Cu4TiTe2S2 (space group Fmm2) was studied in r²SCAN+SOC, where its excess enthalpy over a mechanical mixture of I-42m Cu4TiS4 and I-42m Cu4TiTe4 equals 40.71 meV/atom.